Computed values

* MgCd₃SSe₃ (No. 6), In_Cd center (site 1 of 3), 8.33% In-doped: r²SCAN calculated largest gap near EF 1.520 eV, calculated electronic gap between occupied and empty levels 0.000 eV